r2SCAN run on RuTa₃W₂ (P4/mmm) finished: bulk modulus B_0 = 265 GPa